Simulation summary

alpha-Al<sub>2</sub>O<sub>3</sub>, C dopant on an Al site paired with an Al monovacancy, in its lowest form at each charge
functional: HSEsol
remark: not checked against measurements
lowest principal value of the elastic dipole tensor for q = -2, E<sub>F</sub> = E<sub>VBM</sub> (positive = expansive): 7.0 eV
P<sub>2</sub> (principal elastic dipole components ordered P<sub>1</sub> ≤ P<sub>2</sub> ≤ P<sub>3</sub>, positive = expansive), q = -2, E<sub>F</sub> = E<sub>VBM</sub>: 10.2 eV
highest elastic dipole principal value for the defect with charge -2, Fermi level at the top of the valence band (expansion positive): 10.2 eV